Sn on Ga's site with added H near the interface of amorphous Al2O3 on amorphous InGa3Zn2O8, 0.7 Å into the amorphous InGa3Zn2O8 from interface 1; r2SCAN (remark: one site in one model; one charge is only metastable; the glass itself may hold the carrier; an unsure charge correction; the same calculation in HSE06 missed its lab check); E<sub>t</sub> − E<sub>v</sub> (+2/+1), a-InGa<sub>3</sub>Zn<sub>2</sub>O<sub>8</sub>: 2.27 eV
a-HfO<sub>2</sub>/a-InGa<sub>3</sub>Zn<sub>2</sub>O<sub>8</sub> interface with a nearby oxygen vacancy, distance to interface 1 = 1.4 Å, in a-InGa<sub>3</sub>Zn<sub>2</sub>O<sub>8</sub>, nearest neighbors 2 × Ga, 1 × Hf; TASK (remark: one site in one model; one charge is only metastable; includes a wider rearrangement of the stack; not converged with the cell's size; a lower structure may be missing; the same calculation in HSE06 missed its lab check); E<sub>t</sub> − E<sub>v</sub> (+2/+1), a-InGa<sub>3</sub>Zn<sub>2</sub>O<sub>8</sub>: 3.71 eV